Computed values

Crystal, Symmetry, Method, Compression modulus [GPa]
double perovskite WMnBa2O6, -, DFT (r2SCAN), 135
monoclinic InNdBaO4, P21/c, r2SCAN+rVV10, 116
Co16Ta6Si7 G phase, -, DFT (r2SCAN), 244
Cu2TeS, Pca21, DFT (r2SCAN), 76
AgPd2Se3, P-3m1, r2SCAN+rVV10, 70
orthorhombic VCdO3, Pnma, DFT (r2SCAN), 94
cubic MgSrBaTeO6, F-43m, DFT (r2SCAN), 131
orthorhombic Pd3BiO6, Cmmm, DFT (r2SCAN), 187
orthorhombic GaV3N, Cmcm, DFT (r2SCAN), 155
B82-Zr2Al, P63/mmc, DFT (r2SCAN), 108
orthorhombic Mg3K2SiP4, C222, DFT (r2SCAN), 28
cubic ReWTa2, Fm-3m, DFT (r2SCAN), 280
tetragonal NH4AlF4, P42/mbc, r2SCAN+rVV10, 61
LaMn2Si2, I4/mmm, DFT-PBEsol, 122
HfGa3, I4/mmm, DFT (r2SCAN), 111
hexagonal Ni2Ge, P63/mmc, DFT (r2SCAN), 198